First-principles data

1. a shorted capacitor of polar (Pca21) Hf0.5Zr0.5O2 (001) between Mo(110) electrodes, 8 cation planes thick, ordered alloy, bcc Mo strained to fit the film, abrupt single-domain model, polarization counted from cubic fluorite, with W in place of the metal of the electrode's first plane at its top interface, polarized toward the top interface, at the interface that the polarization points away from: r2SCAN+rVV10 (remark: not checked against measurements) distance along the interface normal from the film's last cations to the 1st electrode layer 2.80 Å, intralayer buckling of the electrode's 1st layer 0.27 Å, Q$_{Bader}$/A of the electrode's nearer half 3.09 e/nm², average Bader charge per O atom in the film's outermost O layer -1.24 e, maximum height of the film's O atoms above its outermost cation plane 1.49 Å
2. wurtzite Al$_{0.86}$B$_{0.14}$N(0001) capacitor with shorted WSi$_{2}$(110) electrodes, 8 cation planes thick, ordered alloy with zigzag chains of the rarer cation, tetragonal WSi2 strained to fit the film, single domain, at the interface that the polarization points toward: r2SCAN+rVV10 (remark: not checked against measurements; an interface reacted) distance along the interface normal from the film's last cations to the 1st electrode layer 2.49 Å, intralayer buckling of the electrode's 1st layer 0.18 Å, Q$_{Bader}$/A of the electrode's nearer half -5.14 e/nm², average Bader charge per N atom in the film's outermost N layer -2.35 e, maximum height of the film's N atoms above its outermost cation plane -0.03 Å
3. a shorted capacitor of polar (Pca21) Hf0.5Zr0.5O2 (111) between Pt(111) electrodes, 6 cation planes thick, ordered alloy, fcc Pt strained to fit the film, abrupt single-domain model, polarization counted from cubic fluorite, with 1/2 N added for each outermost cation at its top interface, polarized away from the top interface, at the interface that the polarization points toward: r2SCAN+rVV10 (remark: not checked against measurements; an electrode reconstructed) distance along the interface normal from the film's last cations to the 1st electrode layer 2.77 Å, intralayer buckling of the electrode's 1st layer 0.32 Å, Q$_{Bader}$/A of the electrode's nearer half -1.53 e/nm², average Bader charge per O atom in the film's outermost O layer -1.22 e, maximum height of the film's O atoms above its outermost cation plane 0.84 Å
4. shorted parallel-plate capacitor made of (0001)-oriented WZ Ga$_{0.67}$Sc$_{0.33}$N and (001)-oriented, aluminum-terminated RuAl electrodes, 8 cation planes thick, ordered alloy with zigzag chains of the rarer cation, CsCl-type RuAl strained to fit the film, abrupt single-domain model, at the interface that the polarization points away from: r2SCAN+rVV10 (remark: not checked against measurements) distance along the interface normal from the film's last cations to the 1st electrode layer 2.54 Å, intralayer buckling of the electrode's 1st layer 0.54 Å, Q$_{Bader}$/A of the electrode's nearer half 5.91 e/nm², average Bader charge per N atom in the film's outermost N layer -1.87 e, maximum height of the film's N atoms above its outermost cation plane 0.75 Å